Task: estimate the DFT-r2SCAN result for Sr3Ag2Sn (Cmmm).
Answer: ρλ along the worst axis 42.4 ×10⁻¹⁶ Ω m²

Task: estimate the DFT-r2SCAN result for Ti2SnC MAX phase (P63/mmc).
Answer: avg. Bader charge (Ti) 1.50 e, avg. Bader charge (Sn) -0.88 e and avg. Bader charge (C) -2.11 e